DFT results

1. BiZn2SbO6 in R-3, neutral zinc on the antimony site, 40-atom simulation cell, with respect to the elemental phases: optB88-vdW (remark: doubtful: it includes the strain energy of another functional's geometry) ΔEf 1.94 eV
2. AgAu2Nb in P4/mmm, (110) slab, thickness t = 6.1 Å: DFT (LDA) workfunction 4.78 eV
3. SnCdPb2Te4 in P4mm, neutral tin on the lead site (site 2 of 2), 32-site supercell: AM05 N(E) within ~0.4 eV of EF 0.189 states/eV per atom
4. YVO4 in I41/amd, Cr substituting for Y, 1 in 8: LDA+U M_tot per cell 3 Bohr magnetons, maximum spin magnetic moment on a single atom 2.924 Bohr magnetons